DFT results

The (001) surface plane of K3NdV2O8 (space group P21/m) (O (out of KVO2) termination above KVO (out of KVO2) and 2 O) was studied in r2SCAN, where its surface energy equals 0.70 J/m².
Within r2SCAN, the (100) surface plane of InSb(P2O7)2 (space group Pna21) (O termination above O, half a plane of O and O) is found to have a surface energy of 0.91 J/m².
Within r²SCAN with HSE06 band edges, a Li atom occupying a Cd lattice site in Cd2ZnS3 (space group Imm2) (optimal growth conditions for forming the defect) is found to have a formation energy with Fermi level at valence band top (charge +1) of 1.12 eV, a formation energy with Fermi level at valence band top (charge 0) of 1.19 eV and a formation energy with Fermi level at valence band top (charge -1) of 1.45 eV.
The (110) surface plane of FeBe5 (space group F-43m) (half a plane of Be termination above FeBe3) was studied in r2SCAN, where its outer atoms move out from slab middle (Be) equals -0.14 Å.
Within HSE06, Si on In's site next to Si on In's site in CuAu-I ordered InGaAs2 (space group P-4m2) (an ordered alloy) is found to have a net spin moment (charge +2) of 0 μB.
The neutral Cd vacancy in CdTe (under cadmium-rich conditions) was studied in r²SCAN+rVV10, where its unrelaxed formation energy equals 3.18 eV and its change of net moment equals 0.0 μB.
The (100) surface of MnP2O6 (space group C2/c) (ending in O over O and O and, on the other side, ending in O over P) was studied in r²SCAN+U, where its mean surface energy equals 0.73 J/m², its empty surface states below conduction bottom equals 0.75 eV and its mean tensile surface stress averaged over directions equals 1.5 N/m.
The neutral Ti vacancy in anti-CdI2-type Ti2O (under titanium-rich conditions) was studied in r2SCAN, where its formation energy equals 2.86 eV.
A disordered solid solution of Pt0.267Mg0.733S (space group Fm-3m) was studied in r2SCAN (remark: The cell didn't keep the structure that is given, since its atoms lie 0.33 Å (rms) from their sites, so its values are those of a distorted form), where its mean lengths of the given structures bonds (Mg–S) equals 2.67 Å and its mean lengths of the given structures bonds (Pt–S) equals 2.60 Å.
Interstitial H in SrSb2F12 (space group P-1) was studied in r²SCAN+rVV10 with HSE06 band edges (remark: further charges may be stable), where its emission width at 300 K (hole capture at charge -1) equals 0.80 eV.
Within r²SCAN with HSE06 band edges, H at an interstitial site in BeCN2 (space group I-4m2) is found to have a transition level above valence band (0/-1) of 2.42 eV and a transition level below conduction band (0/-1) of 2.59 eV.
Within HSE06, the (30-1) surface plane of As2O3 (space group P21) (O termination above O and AsO, from the bulk band edges) is found to have an ionization potential of 6.56 eV.
Within HSE06, the (001) surface plane of Pb2CdO2Cl2 (space group C2/m) (Cl termination above Pb, from the bulk band edges) is found to have an ionization potential of 6.31 eV.
Within r2SCAN, the (011) surface of AgAlSeS (space group I212121) (ending in S over Al and, on the other side, ending in Ag over Se) is found to have a mean surface energy of 0.44 J/m² and a mean tensile surface stress averaged over directions of 0.0 N/m.
A Pd substitutional in C (space group Fd-3m) (optimal growth conditions for forming the defect) was studied in r²SCAN with HSE06 band edges, where its formation energy with Fermi level at valence band top (charge +2) equals 8.58 eV, its formation energy with Fermi level at valence band top (charge +1) equals 9.77 eV, its formation energy with Fermi level at valence band top (charge 0) equals 12.25 eV, its formation energy with Fermi level at valence band top (charge -1) equals 16.01 eV and its formation energy with Fermi level at valence band top (charge -2) equals 20.98 eV.
A F atom occupying a Te lattice site in sulvanite Cu3NbTe4 (optimal growth conditions for forming the defect) was studied in r²SCAN+rVV10 with HSE06 band edges (remark: further charges may be stable), where its formation energy with Fermi level at valence band top (charge +1) equals 1.49 eV, its formation energy with Fermi level at valence band top (charge 0) equals 2.71 eV and its formation energy with Fermi level at valence band top (charge -1) equals 4.28 eV.
An Al atom occupying a Be lattice site in clinobarylite (BaBe2Si2O7) (optimal growth conditions for forming the defect) was studied in r²SCAN with HSE06 band edges, where its formation energy with Fermi level in mid gap equals -0.08 eV.
Within r2SCAN, the (110) surface plane of Y6Pt13Al4 (space group Im-3m) (half a plane of Al termination above Pt) is found to have a work function of 4.11 eV.
Within r²SCAN+rVV10, the (001) surface plane of C10H8N6Se2Zn (space group Cmce) (Se termination above C, N (out of C2N3) and Zn, from the bulk band edges) is found to have an electron affinity of 5.20 eV.
The (11-20) surface plane of MgAl2O4 (space group P3m1) (half a plane of AlO2 termination above MgAlO2, from the bulk band edges) was studied in r2SCAN, where its electron affinity equals 1.70 eV.
Within r2SCAN, the (110) surface plane of Cs3AlGe2O7 (space group C2/c) (half a plane of Cs4O2 termination above Ge) is found to have a filled surface states above valence top of 0.16 eV and a tensile surface stress averaged over directions of 0.2 N/m.
The (01-12) surface plane of shandite-type Rh3Sn2S2 (S termination above 2 Rh) was studied in r2SCAN, where its work function equals 5.11 eV.
Within r²SCAN+rVV10, the (0001) surface of Ta2O3(SeO4)2 (space group R-3m) (ending in O over Se) is found to have a cleavage energy of 34.2 meV/Å² and a tensile surface stress averaged over directions of 0.0 N/m.
Within r²SCAN with HSE06 band edges, a B atom occupying a Si lattice site in Al4SiO8 (space group C2/m) is found to have an emission width at 300 K (electron capture at charge 0) of 0.85 eV.